gaseous Mo(CO)5(CNMe), CNMe: methyl isocyanide | PBE0-D3(BJ) | shortest Mo-C distance, centre to ligand 2.025 Å | longest Mo-C bond length, centre to ligand 2.111 Å | IAO atomic charge at the Mo centre 0.23 e | Q_Bader of the central Mo 1.34 e